Computed values

* Ca6NiCu5As6 (space group P-62m): DFT-HSE06 calculated band gap 0.00 eV
* BeAu2O4 (space group #129): r2SCAN+rVV10 formation energy from the elements -1.00 eV atom⁻¹
* MgV2O4 (space group #141), neutral vacant oxygen site (Va_O): DFT-r2SCAN change in total cell magnetization due to one vacancy 0.00 μB
* NiAs-type NiBi: DFT-r2SCAN (remark: with spin-orbit coupling) energy above the convex hull of competing phases 85 meV per atom
* RbKHf6Ti9C12O6 (space group #149): DFT-r2SCAN net spin moment 0.00 Bohr magnetons per atom
* Si12C11 (space group #21), (100) surface plane: DFT-r2SCAN ionization potential (IP) 5.60 eV
* Cs2BiF7 (space group #42): r2SCAN+rVV10 formation energy from the elements -2.55 eV atom⁻¹
* Ir5Si3 (space group #55): MS2 net spin moment 0.00 Bohr magnetons per atom
* NaBa2PI2 (space group #164): r2SCAN+rVV10 formation energy from the elements -1.63 eV atom⁻¹
* Sn(SeO3)2 (space group #205): DFT-HSE06 calculated minimum direct band gap 4.78 eV
* Zr3Al3N (space group Fd-3m): DFT-r2SCAN net spin moment 0.00 Bohr magnetons per atom
* Sr2PtBi (space group Fm-3m): r2SCAN+rVV10 V/N 28.9 Å³/atom